{"compound": "Hf2Ta2C3", "space_group": "C2/m", "method": "PBEsol", "net magnetic moment [μB per atom]": 0.00}
{"compound": "BaLaW2ON5(010) surface", "space_group": "Cm, no. 8", "method": "r2SCAN", "surface energy [J/m²]": 2.33}